Computed values

Within SCAN+rVV10, the (001) surface of SrSnF6 (Fm-3m) (8.7 Å film) is found to have a computed minimum direct band gap of 6.212 eV.
RbSrSb (#129) was studied in r2SCAN meta-GGA, where its average volume per atom equals 46.1 Å3/atom.
Within DFT (PBEsol), Pd substituting for Ag (next to 8 Ag and 4 Al) in Ag3Al (C2/c) (1 in 24) is found to have a DOS within ~0.4 eV of E_F of 0.293 states/eV per atom.
Sc3GeN2 (#194) was studied in HSE06 hybrid DFT, where its DOS within ~0.4 eV of E_F equals 0.183 states/eV per atom.
Within HISS+SOC, a (0001)-oriented surface of Ir2CuAl4 (#166) (13.3 Å thick layer) (remark: doubtful: the k-mesh, or the interpolation on it, may be too coarse) is found to have a DOS within ~0.2 eV of E_F of 0.154 states/eV per atom.
Within r2SCAN+SOC, a neutral As vacancy (V(As)) in Ti6ZnAs2 (#157) (54-site supercell, all Δμ = 0 relative to the elemental phases) (remark: doubtful: it includes the strain energy of another functional's geometry) is found to have a defect formation enthalpy ΔH_f of 4.61 eV.
Hf substituting for Zr (15-fold site) in Zr3AlC (Cmcm) (1 in 18) was studied in WC (remark: doubtful: it includes the strain energy of another functional's geometry), where its substitution energy E_sub equals 0.01 eV.
A (100)-oriented surface of CaNi2P4 (#70) (5.1 Å thick layer) was studied in HISS (remark: doubtful: it includes the strain energy of another functional's geometry), where its surface energy γ equals 0.89 J/m2.
Within HSE06 hybrid DFT, LiNiH3 (R-3m) is found to have a DOS within ~0.4 eV of E_F of 0.112 states/eV per atom.
A (010)-oriented surface of beta-B2O3 (#36) (9.2 Å thick layer) was studied in HSE06 hybrid DFT, where its E_vac − E_VBM equals 9.20 eV.
Sb on the Pb site (Sb(Pb)) in cheremnykhite (Pb3Zn3V2TeO14) (substitution level 1/6) was studied in r2SCAN meta-GGA, where its lattice parameter a equals 8.642 angstrom, its cell length c equals 5.178 angstrom, its ⟨d_NN⟩ (dopant site, 2-fold coordination) equals 1.980 angstrom and its relative change in mean atomic volume equals -0.483 %.
A thin (110)-oriented layer of Cs2In2As2S (film thickness ~12 Å, plane indexed on the ordered lattice) was studied in HSE12, where its E_vac − E_VBM equals 3.91 eV.
Vanadium on the Zr site in ZrNiCu4 (#216) (12.5% V doping) was studied in r2SCAN meta-GGA, where its lattice parameter a equals 6.753 angstrom, its ⟨d_NN⟩ (dopant site, 16-fold coordination) equals 2.765 angstrom and its relative change in mean atomic volume equals -1.013 %.
Within EAM (force field), a (001)-oriented surface of Ag8Cu (#12) (10.7 Å thick layer) is found to have a surface energy γ of 1.01 J/m2.
Within HSE06 hybrid DFT, a neutral Pd vacancy (V(Pd)) in Pd2Au2AgCu2 (#12) (28-site supercell) is found to have a DOS within ~0.4 eV of E_F of 0.230 states/eV per atom.
A neutral Se vacancy (site 2 of 5) in Zr4SnSe5Te5 (P3m1) (45-atom cell) was studied in HSE06+D3(BJ), where its DOS within ~0.4 eV of E_F equals 0.244 states/eV per atom.
Within HSE06 hybrid DFT, a neutral Y-on-Mg antisite in MgLa2YO (P4/mmm) (40-atom cell) is found to have a DOS within ~0.4 eV of E_F of 0.671 states/eV per atom.
PtNi2Cu3 (#156) was studied in DFT (PBEsol), where its speed of sound (shear waves, polycrystal) equals 2.691 km s⁻¹ and its Θ_D (elastic) equals 393.5 K.
Within DFT-LDA, the (100) surface of HgZnSeTe (Pmn21) (6.4 Å film) is found to have an EA of 4.04 eV.
InAl3P2Sb2 (#160) was studied in vdW-DF2 (remark: doubtful: it includes the strain energy of another functional's geometry), where its ΔH_f equals -0.38 eV atom⁻¹.
I on the Se site (I(Se)) (site 1 of 4) in 4Ha-TaSe2 (substitution level 1/24) was studied in PET-MAD-S 1.6 (machine-learned potential) (remark: doubtful: it includes the strain energy of another functional's geometry), where its substitution energy E_sub equals 0.28 eV.
Within r2SCAN+rVV10, a free-standing 2D crystal of GeSbSe (#12) (2-layer) is found to have an E_vac − E_VBM of 4.76 eV.
Sr2HfPbO6 (#14) was studied in r2SCAN meta-GGA, where its average volume per atom equals 14.1 Å3/atom.
A neutral Pt antisite on the Zn site (Pt(Zn)) in HfRhPtZn (#119) (32-site supercell, all Δμ = 0 relative to the elemental phases) was studied in r2SCAN meta-GGA, where its defect formation enthalpy ΔH_f equals -0.17 eV.
Sc2S3 (#148) was studied in DFT-LDA, where its computed largest eigenvalue gap in the neighborhood of the Fermi level equals 1.175 eV and its computed HOMO-LUMO gap equals 1.175 eV. In the lab, Sc2S3 (Fddd) shows a band gap of 2.8 eV.
Within PET-OMat-S (machine-learned potential), a neutral In antisite on the Ti site (In(Ti)) in Ti2Ir2In (#127) (30-site supercell, all Δμ = 0 relative to the elemental phases) is found to have a defect formation enthalpy ΔH_f of 1.65 eV.
HfSeTe (#8) was studied in HSE06+D3(BJ) (remark: doubtful), where its computed band gap E_g equals 0.21 eV.
A (100)-oriented surface of ZrMoN (#129) (4.8 Å thick layer) was studied in SCAN+rVV10, where its DOS within ~0.2 eV of E_F equals 0.934 states/eV per atom.
Within vdW-DF3-opt2, Sr3Cu2In4 (C2/m) (remark: doubtful: it includes the strain energy of another functional's geometry) is found to have a ΔH_f of -0.35 eV atom⁻¹.
Au substituting for Pd (next to 4 Ag, 2 La and 6 Pd) in LaPd5Ag2 (C2/m) (1 in 20) was studied in r2SCAN meta-GGA, where its DOS within ~0.4 eV of E_F equals 0.233 states/eV per atom.
Within SevenNet-l3i5 (machine-learned potential), SrCa3Cu4 (#156) is found to have a ΔH_f of -0.12 eV atom⁻¹.
Se on the Cl site (Se(Cl)) in RhTe6Cl3 (#167) (substitution level 1/12) was studied in HSE06+D3(BJ), where its computed largest eigenvalue gap in the neighborhood of the Fermi level equals 1.540 eV and its computed HOMO-LUMO gap equals 0.000 eV.